First-principles data

SnGeSeTe (R3m), neutral H at an interstitial site, 28-atom supercell by GGA-PBEsol -> largest shift of a host atom 0.293 Å
Ba4SeS3 (Pm-3m) by PBEsol+D3 -> mean electron mass 0.39 m_e
pyrite-type silicon diphosphide, Ge incorporated on the Si sublattice, 1/8 substitution by optB86b-vdW -> density of states within about 0.4 eV of the Fermi level 0.144 states/eV per atom
Cd2Zn2Se3S (Fmm2) by PET-OMat-S+D3(BJ) (machine-learned potential) -> volume 24.7 Å³/atom